Calculated properties

Mn2OF3 (space group Imma) by r²SCAN+U and HSE06 => electronic permittivity 4.11, ionic permittivity 6.91, refractive index 2.03, birefringence 0.524, reflectance below the gap 0.115, electronic polarisability 8.70 Å³ per formula unit